DFT results

amorphous In-Ga-Zn-O (In:Ga:Zn = 2:1:2), O atom (neighbours Ga at 1.80 Å (which has 4 O), Zn at 1.91 Å (4 O), Zn at 1.94 Å (4 O); 3.54 Å from the defect) at an O vacancy (charge +2; the missing O was bonded to 1 In and 3 Zn; nearest metals Zn at 1.8 Å, Zn at 2.7 Å, In at 3.1 Å, Zn at 3.5 Å and Ga at 3.6 Å); r²SCAN with half a core hole (remark: such values missed their lab check; a learned potential made the glass; includes a lasting rearrangement of the glass); O K-edge absorption onset shift relative to the same atom without the defect -0.58 eV; defect-induced shift of the same atom's O K-edge absorption centroid 0.18 eV